DFT results

Boltzmann equation in the hybrid HSE06+D3 predicts that WSeS in P-6m2 (temperature: 300) (remark: relaxed again to a volume 8% smaller than its try's) has a mean lattice thermal conductivity at 300 K by the Boltzmann equation in HSE06 of 78.27 W/(m K), a lattice thermal conductivity in its worst direction at 300 K by the Boltzmann equation in HSE06 of 3.92 W/(m K), a ratio of the best direction's lattice thermal conductivity to the worst's at 300 K by the Boltzmann equation in HSE06 of 29.45, a mean width of the phonons, as a share of their frequency, at 300 K by the Boltzmann equation in HSE06 of 0.10 % and a share of the lattice thermal conductivity that is tunnelling between modes at 300 K by the Boltzmann equation in HSE06 of 0.00 %.
PBEsol, at 300 K with vibrations predicts that Mg4B6O13 in I-43m has a volume at 300 K with vibrations by PBEsol of 9.25 Å³ per atom.